{"compound": "PdAu", "space_group": "R-3m", "system": "-1% biaxial strain in the (0001) plane", "method": "DFT (PBEsol)", "out-of-plane strain ε⊥ for the (0001) orientation [%]": 1.034}
{"compound": "SnSi2O6", "space_group": "C222", "method": "HSEsol", "computed direct gap Eg,dir [eV]": 5.151}
{"compound": "Cd2SnGeO6", "space_group": "R3", "system": "at a pressure of 4 GPa", "method": "DFT (PBE)", "volume per atom [Å3/atom]": 11.5}
{"compound": "In4GaSb5", "space_group": "R3m", "method": "DFT (PBE)", "unit cell dimension a [Å]": 4.637, "cell length c [Å]": 56.76, "density [g/cm^3]": 5.362, "mean nearest-neighbour (NN) spacing [Å]": 2.817}